GaLa₂Sb (Cmcm) was studied in r²SCAN+rVV10, where its product of resistivity and electron mean free path along the least favourable axis equals 280 ×10⁻¹⁶ Ω m². Within r²SCAN+rVV10, Cs2CeThSe4 (P2/m) is found to have a product of resistivity and electron mean free path along the least favourable axis of 99.2 ×10⁻¹⁶ Ω m². CaLaRh2In4 (Amm2) was studied in r²SCAN, where its product of resistivity and electron mean free path along the least favourable axis equals 24.6 ×10⁻¹⁶ Ω m². Within r²SCAN, AuCu₂Mg₃Y₃ (P-62m) is found to have a product of resistivity and electron mean free path along the least favourable axis of 25.1 ×10⁻¹⁶ Ω m². GaHfMg₂Rh₄ (P4/mmm) was studied in r²SCAN, where its product of resistivity and electron mean free path along the least favourable axis equals 24.2 ×10⁻¹⁶ Ω m². Within r²SCAN, Ca2InSn3 (Cmmm) is found to have a product of resistivity and electron mean free path along the least favourable axis of 19.0 ×10⁻¹⁶ Ω m². Y6SnP2S3 (C2/m) was studied in r²SCAN, where its product of resistivity and electron mean free path along the least favourable axis equals 26.6 ×10⁻¹⁶ Ω m². Within r²SCAN, Ca2PtSn2 (C2/m) is found to have a product of resistivity and electron mean free path along the least favourable axis of 62.6 ×10⁻¹⁶ Ω m². Within r²SCAN, AlCa₂O₆Ti (P2₁/c) is found to have a product of resistivity and electron mean free path along the least favourable axis of 33.3 ×10⁻¹⁶ Ω m² and a degree of transport spin polarisation of -100 %. Sc2RhAg (P4/mmm) was studied in r²SCAN, where its product of resistivity and electron mean free path along the least favourable axis equals 13.6 ×10⁻¹⁶ Ω m². Within r²SCAN, Hf3Co2Ru (P4/mmm) is found to have a product of resistivity and electron mean free path along the least favourable axis of 22.8 ×10⁻¹⁶ Ω m² and a degree of transport spin polarisation of 33 %. Within r²SCAN, BaPdCuSn2 (P4/nmm) is found to have a product of resistivity and electron mean free path along the least favourable axis of 32.0 ×10⁻¹⁶ Ω m². Within r²SCAN, Ca3AuZn2 (P4/mmm) is found to have a product of resistivity and electron mean free path along the least favourable axis of 12.2 ×10⁻¹⁶ Ω m². Within r²SCAN, Al₃Y₄Zn (Imm2) is found to have a product of resistivity and electron mean free path along the least favourable axis of 65.6 ×10⁻¹⁶ Ω m² and a degree of transport spin polarisation of 12 %. NbRh (P4/mmm) was studied in r²SCAN, where its product of resistivity and electron mean free path along the least favourable axis equals 5.92 ×10⁻¹⁶ Ω m². AlAu₃Zr₂ (Fmmm) was studied in r²SCAN, where its product of resistivity and electron mean free path along the least favourable axis equals 32.5 ×10⁻¹⁶ Ω m². Ba₂Cu₆P₃ (P-62m) was studied in r²SCAN, where its product of resistivity and electron mean free path along the least favourable axis equals 184 ×10⁻¹⁶ Ω m². Within r²SCAN+rVV10, PSbSe₂Y₄ (P2/m) is found to have a product of resistivity and electron mean free path along the least favourable axis of 23.6 ×10⁻¹⁶ Ω m². BaMg2Ir2 (I4/mmm) was studied in r²SCAN, where its product of resistivity and electron mean free path along the least favourable axis equals 190 ×10⁻¹⁶ Ω m². orthorhombic dimanganese boride was studied in r²SCAN, where its product of resistivity and electron mean free path along the least favourable axis equals 129 ×10⁻¹⁶ Ω m². Within r²SCAN, InGa14Bi (Amm2) is found to have a product of resistivity and electron mean free path along the least favourable axis of 13.4 ×10⁻¹⁶ Ω m². Within r²SCAN, LaZn2Al2 (I4/mmm) is found to have a product of resistivity and electron mean free path along the least favourable axis of 22.7 ×10⁻¹⁶ Ω m². Within r²SCAN+rVV10, Bi₃La₄Sb (P2/c) is found to have a product of resistivity and electron mean free path along the least favourable axis of 230 ×10⁻¹⁶ Ω m². Within r²SCAN, CoFeSi (P-62m) is found to have a product of resistivity and electron mean free path along the least favourable axis of 36.2 ×10⁻¹⁶ Ω m² and a degree of transport spin polarisation of 70 %.